[hybrid DFT (HSE06)] tetragonal BaAl2GaSi in No. 107: energy of formation = -0.34 eV per atom
[PET-OMat-S (machine-learned potential)] FeNi2Ag in R-3m: energy of formation = 0.15 eV per atom
[DFT (r2SCAN)] orthorhombic Sc4AsTe3 in No. 65: energy of formation = -1.41 eV per atom
[WC] orthorhombic CsLi2F3 in No. 71: energy of formation = -3.06 eV per atom